First-principles data

Formula & Case & Functional & Remark & Result \\
\hline
C on Si's site near the interface of nitrided SiO2 on the polar faces of 4H-SiC & 1.9 Å into the amorphous SiO2 from interface 2, the C face, (000-1), of 4H-SiC against nitrided SiO2, at a site bonded to 4 O & TASK & one site in one model; includes a wider rearrangement of the stack; its rebonding leaves an atom further out short of a bond; involves a charge that breaks a bond of the interface's own; not converged with the cell's size; the same calculation in HSE06 missed its lab check & (0/-1) charge transition level above the VBM of 4H-SiC 1.08 eV; (-1/-2) charge transition level above the VBM of 4H-SiC 1.84 eV \\
C interstitial near the Al$_2$O$_3$/4H-SiC(0001) interface & 1.0 Å into the amorphous Al2O3 from interface 1, the Si face, (0001), of 4H-SiC against Al2O3, bonded to 1 O + 1 Si at charge +2, bonded to 1 Al + 1 H + 1 O + 1 Si at charge -2 & r2SCAN meta-GGA & one site in one model; includes a wider rearrangement of the stack; the defect moves or rebonds away from this site; the same calculation in HSE06 missed its lab check & (0/-1) charge transition level above the VBM of 4H-SiC 1.73 eV \\